compound; space group; case; functional; remark; result; observed
hexagonal Cu₃Sn; P6₃/mmc; under biaxial strain of +2.4% in the (112̄0) plane; OFR2; -; "density of states within about 0.2 eV of the Fermi level 0.284 states/eV per atom; energy relative to the unstrained cell 7.705 meV/atom; mean in-plane stress, positive in tension 3.430 GPa"; -
monoclinic Na₂LaYSe₄; P2/m; -; SevenNet-0 (machine-learned potential); -; lowest optical phonon at the zone centre (negative if imaginary) 51.20 cm⁻¹; -
monoclinic SnZrSe₂Te₂; C2/m; -; r²SCAN+D3(BJ); doubtful: it relaxed to a cell whose proportions differ from the given one's by over 8%; "density of states within about 0.2 eV of the Fermi level 0.377 states/eV per atom; shear modulus (Hill average) 10.37 GPa; Young's modulus (Hill average) 26.86 GPa; Poisson's ratio (Hill average) 0.295"; -
cubic NbMoRuCo; F4̄3m; -2.4% uniaxial strain parallel to [111]; PBEsol+DMFT; -; calculated band gap 0.0 eV; -
monoclinic CH₅NO₂; Pc; at 4 GPa; rVV10; -; volume 7 Å³/atom; -
trigonal ordered NiWS₁.₅Se₂.₅; P3m1; -; HSE06; -; calculated band gap 0.0 eV; -
trigonal BaPb₂Te₃; P3̄m1; under biaxial strain of -0.5% in the (0001) plane; PBEsol; -; electron effective mass 0.17 m_e; -
orthorhombic Ag₃Pd₃InSb; Imm2; under biaxial strain of -2.4% in the (010) plane; vdW-DF3-opt2; -; density of states within about 0.2 eV of the Fermi level 0.384 states/eV per atom; -
tetragonal ordered Sn₀.₅Si₀.₅P; I4̄2d; -; LDA; -; density of states within about 0.2 eV of the Fermi level 0.140 states/eV per atom; -
NbRh2; I4/mmm; -; HSE06; -; calculated band gap 0.0 eV; -
Au2Al2C3; R3m; -; AM05; -; density of states within about 0.2 eV of the Fermi level 0.418 states/eV per atom; -
monoclinic Mg₂MnWO₆; P2₁/c; -; PBEsol; -; largest spin moment on one atom 4.212 μB; -
In3N2Sb; P31m; -1% uniaxial strain along [0001]; HSE06; -; density of states within about 0.4 eV of the Fermi level 0.150 states/eV per atom; -
Ga5Al2P3Sb4; R3m; -; LAK; doubtful: it includes the strain energy of another functional's geometry; formation energy -0.3 eV/atom; -
monoclinic SbB₃N₄; Cm; -; r2SCAN; -; density of states within about 0.2 eV of the Fermi level 0.144 states/eV per atom; -
Fe7Al; I4/mmm; -; LDA; -; calculated band gap 0.0 eV; -
hexagonal Ne; P6₃/mmc; -; DD-r²SCANH; -; calculated smallest direct gap 22.70 eV; Ne (solid, Fm-3m): band gap = 21.5 eV (solid)
C8H6S2; P21/c; -1.5% uniaxial strain along [001]; SCAN; -; hole mass (harmonic mean over directions) 5.378 m_e; -
rhombohedral BiOF; R3̄m; [11̄00]–[0001] shear strain: +3%; r²SCAN+D4; doubtful; hole mass (harmonic mean over directions) 1.678 m_e; -
Mg3Be4STe6; R3m; -; PBEsol; -; hole mass (harmonic mean over directions) 0.470 m_e; -
tetragonal Ti₅MoCu₄; P4/mmm; -; HSE06; doubtful; volume 15 Å³/atom; -
rhombohedral ZnSc₂SnO₆; R3; -; PBEsol; -; bulk modulus 169 GPa; -
tetragonal Ti₅N₄; I4/m; -; r2SCAN; -; volume 11 Å³/atom; -
ScIr2Co; P4/mmm; -; SevenNet-l3i5 (machine-learned potential); without LO-TO splitting; highest zone-center phonon 263 cm-1; -